We ran DFT-r2SCAN on AlBiTe3(010) (P2_1/m, monoclinic) (slab thickness = 12.4 Å) and found that its ionization potential (IP) is 5.31 eV.
We ran AM05 on PbGaF5 (C2/c) (remark: doubtful: it includes the strain energy of another functional's geometry) and found that its ΔHf is -2.63 eV/atom.
We ran DFT-HSE06 on Ca2MgS3 (Immm, orthorhombic) and found that its onset energy of strong light absorption (abs. coeff. 10/μm) is 4.747 eV, its reflectance (589 nm) is 14.56 %, its refractive index at a wavelength of 589 nm is 2.234, its Im(ñ) at 589 nm is 0.000, its refractive index at a wavelength of 193 nm is 2.666 and its Im(ñ) at 193 nm is 1.239.
When Sc substituting for Ta (site 1 of 2) in Ta2TiSiC4 (P3m1) (1 in 8) is calculated with DFT-r2SCAN, the cell length a is 3.301 Å, the lattice parameter c is 11.05 Å, the avg. dopant–NN distance (4 neighbors) is 2.157 Å and the volume change per atom is 0.737 %.
We ran DFT-PBEsol on Cl2Cs2F4Ti(010) (C2/m, monoclinic) (slab thickness = 10.3 Å) and found that its avg. NN distance rNN is 2.232 Å, its distance between the top and bottom atomic planes of the slab is 9.237 Å and its minimum distance between any two atoms is 1.831 Å.
When CsB3H8 (caesium octahydrotriborate) (Cmcm, orthorhombic) is calculated with DFT-HSE06, the calculated largest gap near EF is 7.171 eV and the calculated energy of the lowest unoccupied state relative to the highest occupied state is 7.171 eV.
When RuRhCo (I4mm) is calculated with PET-OMat-S (machine-learned potential), the Voigt–Reuss–Hill shear modulus is 144.2 GPa, the polycrystalline Young's modulus (Hill) is 353.8 GPa, the C11 is 427.4 GPa, the C12 is 54.31 GPa, the C13 is 158.3 GPa and the C33 is 349.7 GPa.
When S2Sc3Se (Immm, orthorhombic) is calculated with DFT-r2SCAN, the ΔHf is -2.03 eV/atom.
When scandium replacing lanthanum in CoLaSrY2 (P2/m, monoclinic) (site fraction 1/6) is calculated with vdW-DF2 (remark: doubtful: it includes the strain energy of another functional's geometry), the ΔE_sub is 0.25 eV.
We ran DFT-PBEsol on Ca2MnSe3 (Cmcm, orthorhombic) and found that its maximum atom-resolved spin moment is 4.053 Bohr magnetons.
When the (101) surface of Y3CuZn2 (P4/mmm) (13.2 Å film) is calculated with HSE12, the density of states N(E) averaged over approximately EF ± 0.2 eV is 0.526 states/eV per atom.
When CdLiPSe4(100) (I-4, tetragonal) (slab thickness = 12.4 Å) is calculated with MGGAC, the ionization potential (IP) is 6.56 eV.
We ran r²SCAN+rVV10 on the (001) surface of CoS2Cl2 (C2/m) (20.9 Å film) (remark: doubtful: a missing or small moment may come from starting with too little spin, or none) and found that its vacuum work function is 6.04 eV.
We ran r²SCAN+SOC on Ge3RhSr(100) (I4mm, tetragonal) (slab thickness = 6.6 Å) and found that its density of states N(E) averaged over approximately EF ± 0.2 eV is 0.478 states/eV per atom.
When a neutral tellurium-site vacancy in GePtTe (Pca2_1, orthorhombic) (24 atoms per supercell, pure elements as reference) is calculated with DFT-PBEsol, the E_form is 2.32 eV.
We ran DFT-HSE06 on the (11-20) surface of Mn4AuC2As (P-6m2) (5.9 Å film) and found that its calculated Eg is 0.00 eV.
We ran DFT-HSE06 on antimony replacing tin (next to 4 S and 2 Se) in S3SeSnZr (C2/m, monoclinic) (site fraction 1/4) and found that its calculated energy of the lowest unoccupied state relative to the highest occupied state is 0.000 eV.
We ran SOGGA on MgNi4P2(10-11) (R-3m, rhombohedral) (slab thickness = 9.7 Å) and found that its vacuum work function is 4.54 eV.
When neutral manganese on the hafnium site (14-fold site) in As2Hf6Mn (P31m, trigonal) (27 atoms per supercell) is calculated with DFT-r2SCAN, the density of states N(E) averaged over approximately EF ± 0.4 eV is 0.659 states/eV per atom, the spin polarization near the Fermi level is -3.86 %, the total spin magnetic moment of the cell is 5.494 Bohr magnetons and the maximum atom-resolved spin moment is 1.925 Bohr magnetons.
When ClCsHRb(11-20) (R3m, rhombohedral) (slab thickness = 9.1 Å) is calculated with TASK (remark: doubtful: the result may have an error that comes from the set-up or the analysis), the calculated Eg is 3.66 eV.
When the (001) surface of K2IrCl2Br4 (C2/m) (11.7 Å film) is calculated with MGGAC, the electron affinity (EA) is 6.25 eV.
We ran DFT-HSE06 on AgCu2Ni(100) (I4/mmm, tetragonal) (slab thickness = 5.6 Å) (remark: doubtful) and found that its density of states N(E) averaged over approximately EF ± 0.2 eV is 0.257 states/eV per atom.
We ran DFT-r2SCAN on manganese replacing germanium in Ge3Ti5 (P6_3/mcm, hexagonal) (site fraction 1/12) and found that its density of states N(E) averaged over approximately EF ± 0.4 eV is 0.749 states/eV per atom.
We ran PET-OMat-S (machine-learned potential) on lead replacing indium (site 4 of 4) in ordered In0.5Ga0.5As0.875Sb0.125 (Pm, monoclinic) (site fraction 1/8) and found that its ΔE_sub is 0.96 eV.